Calculated properties

We ran ωB97M-V/SMD//B3LYP-D4 on aqueous-phase B–O bond breaking in the BF$_2$-OSi(OH)$_3$ borosilicate-glass cluster model by HF and H$_3$PO$_4$ (1 M pre-complexed etchant, +3 explicit H2O, associative route) (remark: this method missed its lab check; in ωB97M-V/SMD it lies below a neighboring minimum, so is no barrier from that side) and found that its ΔG‡(TS1) relative to separated reactants (B–F formation + 2 H transfers, 25 °C) is 16.9 kJ mol⁻¹ and its Gibbs free energy of the second transition state (H transfer) relative to the separated reactants at 25 °C is -30.1 kJ mol⁻¹.

We ran PBE0-D3(BJ)/SMD//B3LYP-D4 on the aqueous cleavage of the Si-Ge bond of Si(GeH3)(OH)2-GeH3 (a cluster model of SiGe) by water (3 further explicit waters, in pure water, associative path) (remark: this method missed its lab check) and found that its Gibbs free energy change at 25 °C from the separated reactants to transition state 1 (Si-O bond-forming step) is 61.6 kJ mol⁻¹, its ΔG(INT1, adduct) at 25 °C relative to separated reactants is 55.8 kJ mol⁻¹, its ΔG$_{TS2}$ (Si-Ge breaking + H transfer, T = 25 °C, relative to the free reactants) is 68.8 kJ mol⁻¹ and its free energy of intermediate 2, with the bond cleaved and a new group on the centre, relative to the isolated reactants at 25 °C is 44.7 kJ mol⁻¹.

When Sc–N bond cleavage in Sc(OH)$_2$(H$_2$O)-NHSc(OH)$_2$(H$_2$O) (a cluster model of ScN) by HCl in aqueous solution (3 more waters included explicitly, 1 mol dm⁻³ etchant with its components already associated, metal first takes up the new ligand) is calculated with ωB97M-V/SMD//B3LYP-D4 (remark: this method missed its lab check; includes the metal's uptake of water; the metal may hold too few waters; forms with a further bridge, which can be much lower, were left out), the Gibbs free energy change at 25 °C from the separated reactants to transition state 1 (Sc-Cl bond-forming step) is -95.6 kJ mol⁻¹ and the Gibbs energy ΔG of the post-reactive complex relative to the reactants at infinite separation (25 °C) is -186.8 kJ mol⁻¹.

We ran LC-ωPBE-D3(BJ)/SMD//B3LYP-D4 on Si–O scission in SiO$_2$ by F⁻(aq) with NH$_4$⁺(aq) (cluster model: Si(OSiH$_3$)(OH)F-OSiH$_3$) (1 M pre-complexed etchant, +3 explicit H2O, associative route) (remark: this method missed its lab check; in ωB97M-V/SMD it lies below a neighboring minimum, so is no barrier from that side) and found that its Gibbs free energy change at 25 °C from the separated reactants to transition state 1 (Si-F bond-forming step) is 22.5 kJ mol⁻¹ and its G(TS2, 2 H transfers) − G(separated reactants) at 25 °C is 60.0 kJ mol⁻¹.

We ran ωB97M-V/C-PCM//B3LYP-D4 on Si–O bond hydrolysis of SiH(SiH$_3$)$_2$–OH (Si cluster model) in water (in neat water with 3 additional explicit waters, associative route) (remark: this method missed its lab check; in ωB97M-V/SMD it lies below a neighboring minimum, so is no barrier from that side) and found that its ΔG‡(TS1) relative to separated reactants (Si–O formation + 2 H transfers, 25 °C) is 97.7 kJ mol⁻¹ and its Gibbs free energy of the second transition state (H transfer) relative to the separated reactants at 25 °C is 93.6 kJ mol⁻¹.

We ran PBE0-D3(BJ)/SMD//B3LYP-D4 on the aqueous oxidation of the Si-Si bond of SiH-Si under the dimer of a nine-atom cage cut from Si(100) and capped with H (a cluster model of silicon) by peracetic acid (reactants plus 3 explicit H2O, etchant conc. 1 M, multistep oxidative route) (remark: this method missed its lab check; no saddle was found, so a constrained structure stands in for it) and found that its Gibbs free energy change at 25 °C from the separated reactants to transition state 1 (Si-O bond-forming step) is 84.5 kJ mol⁻¹.

When aqueous HF$_2$⁻ cleavage of the Si-As bond of the SiF$_3$-AsH$_2$ cluster, a model of arsenic-doped silicon (associative pathway, 3 additional explicit waters, etchant concentration 1 mol/L) is calculated with ωB97M-V/C-PCM//B3LYP-D4 (remark: this method missed its lab check; no saddle was found, so a constrained structure stands in for it), the Gibbs free energy change at 25 °C from the separated reactants to transition state 1 (Si-F bond-forming step) is 39.8 kJ mol⁻¹.

We ran r²SCAN-D4/SMD//B3LYP-D4 on the aqueous cleavage of the Si-Si bond of SiF3-Si(SiH3)(GeH3)2 (a cluster model of SiGe) by OH⁻ (3 further explicit waters, etchant at 1 mol/L, associative path) (remark: this method missed its lab check; no saddle was found, so a constrained structure stands in for it) and found that its free energy of TS1 (Si–O formation with H transfer) relative to the isolated reactants at 25 °C is 34.9 kJ mol⁻¹.

We ran LC-ωPBE-D3(BJ)/SMD//B3LYP-D4 on Si-H bond oxidation of SiF$_3$-H by H$_2$O$_2$/HCl in water (1 mol dm⁻³ preassociated etchant, 3 further water molecules treated explicitly, oxidation in more than one elementary step) (remark: this method missed its lab check; in ωB97M-V/SMD it lies below a neighboring minimum, so is no barrier from that side) and found that its free energy of TS1 (Si–O formation with H transfer) relative to the isolated reactants at 25 °C is 37.3 kJ mol⁻¹.

We ran LC-ωPBE-D3(BJ)/SMD//B3LYP-D4 on aqueous OH⁻ attack on the Si-H bond of Si(SiH$_3$)(OH)$_2$-H, a cluster model of silicon, in the presence of N(CH$_3$)$_4$⁺ (1 M pre-complexed etchant, +3 explicit H2O, associative route) (remark: this method missed its lab check; no saddle was found, so a constrained structure stands in for it) and found that its Gibbs free energy change at 25 °C from the separated reactants to transition state 1 (Si-O bond-forming step) is 29.5 kJ mol⁻¹.

When Si-Si bond cleavage in the anion SiF$_3$-SiH$_2$BH$_3$⁻ by OH⁻ in aqueous solution (B-doped Si cluster model) (associative pathway, 3 additional explicit waters, etchant concentration 1 mol/L) is calculated with LC-ωPBE-D3(BJ)/SMD//B3LYP-D4 (remark: this method missed its lab check; no saddle was found, so a constrained structure stands in for it; continuum solvation is poor at so high a charge), the free energy of TS1 (Si–O formation with H transfer) relative to the isolated reactants at 25 °C is 43.9 kJ mol⁻¹.

When Si–Ge bond cleavage in SiF$_3$-Ge(GeH$_3$)$_3$ (a cluster model of SiGe) by HF in aqueous solution (associative pathway, 3 additional explicit waters, etchant concentration 1 mol/L) is calculated with r²SCAN-D4/SMD//B3LYP-D4 (remark: this method missed its lab check; in ωB97M-V/SMD it lies below a neighboring minimum, so is no barrier from that side), the free energy of TS1 (Si–F formation with H transfer) relative to the isolated reactants at 25 °C is 28.5 kJ mol⁻¹.

We ran LC-ωPBE-D3(BJ)/SMD//B3LYP-D4 on HF-induced B–O bond rupture in aqueous solution for the borosilicate glass model B(OH)$_2$-OSi(OH)$_3$ (no further explicit waters, etchant at 1 mol/L, associative path) (remark: this method missed its lab check; in ωB97M-V/SMD it lies below a neighboring minimum, so is no barrier from that side) and found that its free energy of TS1 (B–F formation with H transfer) relative to the isolated reactants at 25 °C is 65.9 kJ mol⁻¹.

We ran ωB97M-V/C-PCM//B3LYP-D4 on aqueous-phase Si–Br bond breaking induced by the HF$_2$⁻ ion in Si(SiH$_3$)$_3$–Br (model cluster for halogen-etched silicon) (no further explicit waters, etchant at 1 mol/L, associative path) (remark: this method missed its lab check; no saddle was found, so a constrained structure stands in for it; with so few waters the separated reactants lie too high, so the etchant seems too reactive) and found that its free energy of TS1 (Si–F formation with H transfer) relative to the isolated reactants at 25 °C is 23.1 kJ mol⁻¹ and its Gibbs energy at 25 °C of the second transition state, where the silicon–bromine bond breaks, referenced to infinitely separated reactants is -41.4 kJ mol⁻¹.

When Si–N bond cleavage in SiF$_3$-NHCH$_3$ (a cluster model of SiCN) by HF together with H$_3$O⁺ in aqueous solution (1 M pre-complexed etchant, +3 explicit H2O, associative route) is calculated with PBE0-D3(BJ)/SMD//B3LYP-D4 (remark: this method missed its lab check; no saddle was found, so a constrained structure stands in for it; in ωB97M-V/SMD it lies below a neighboring minimum, so is no barrier from that side), the Gibbs free energy change at 25 °C from the separated reactants to transition state 1 (Si-O bond-forming step) is 34.6 kJ mol⁻¹.

When HF$_2$⁻ cleavage of Si-C in SiF$_3$-C$_6$H$_5$(aq), a cluster model of a low-κ film as made or after plasma (associative pathway, 3 additional explicit waters, etchant concentration 1 mol/L) is calculated with PBE0-D3(BJ)/SMD//B3LYP-D4 (remark: this method missed its lab check; no saddle was found, so a constrained structure stands in for it), the Gibbs free energy change at 25 °C from the separated reactants to transition state 1 (Si-F bond-forming step) is 34.2 kJ mol⁻¹.

When Hf–O bond cleavage in Hf(OH)$_3$-OHf(OH)$_3$ (a cluster model of HfO$_2$) by H$_3$PO$_4$ in aqueous solution (microsolvated with 1 extra explicit H₂O, c(etchant) = 1 mol L⁻¹, new group adds to the metal first) is calculated with r²SCAN-D4/SMD//B3LYP-D4 (remark: this method missed its lab check; in ωB97M-V/SMD it lies below a neighboring minimum, so is no barrier from that side; includes the metal's uptake of water; the metal may hold too few waters; forms with a further bridge, which can be much lower, were left out), the Gibbs free energy change at 25 °C from the separated reactants to transition state 1 (Hf-O bond-forming step) is -55.8 kJ mol⁻¹.